DFT results

At the r²SCAN level, a (20-21)-oriented surface of scandium monoselenide [P6_3/mmc] shows a surface energy per unit area of 0.8 J/m2. At the r²SCAN level, a (102)-oriented surface of Zn4KAs2P [P4/mmm] shows a surface energy per unit area of 0.4 J/m2. At the r²SCAN level, a (021)-oriented surface of YB2C3 [Cmmm] shows a surface energy per unit area of 1.6 J/m2. At the r²SCAN level, the (10-10) surface of K6Mg3As4S13 [R3c] (remark: may be polar) shows a surface energy per unit area of 0.4 J/m2. At the r²SCAN level, a (20-25)-oriented surface of chromium technetium carbide (CrTc2C2) [P6_3/mmc] (ISPIN = 1) shows a surface energy per unit area of 3.4 J/m2. According to r²SCAN, a (11-20)-oriented surface of rubidium molybdenum nitride (Rb3Mo2N5) [R-3c] (remark: may be polar) has a surface energy per unit area of 0.8 J/m2. According to r²SCAN, a (101)-oriented surface of scandium orthoniobate [I-4m2] has a surface energy per unit area of 0.8 J/m2. At the r²SCAN level, the (10-10) surface of Re2C [P63/mmc] shows a surface energy per unit area of 3.8 J/m2.